compound	case	theory	remark	E$_a$(molecular desorption, 400 °C) in the Arrhenius rate law [eV]	log10 k$_{des}$ (k$_{des}$ in s⁻¹) for desorption of the intact molecule at 250 °C	log10 k$_{des}$ (k$_{des}$ in s⁻¹) for desorption of the intact molecule at 400 °C
amorphous SiO$_2$ film surface with an areal OH density of 4.1/nm²	MoO2Br2 adsorbed on a full inhibitor layer of acetic acid (bound by AcOH + OH* → C2H3O2* + H2O; 3.4 per nm²), less one molecule per cell,, lateral cell area: 1.45 nm²	transition-state theory on rev-vdW-DF2//r²SCAN+rVV10	not checked against measurements; one patch of a glass that a learned potential made; the slab has a lower form; with estimated vibrations	0.63	11.7	13.0